1. (010) Ti3Se surface (Cmcm), film 4.7 angstroms in thickness: DFT (LDA) average DOS within approximately ±0.2 eV of the Fermi level 1.309 states/eV per atom
2. MgScRhIn3 (Pmma), hafnium-on-scandium substitution, 1/4 substitution: hybrid DFT (HSE06) substitution energy E_sub 1.18 eV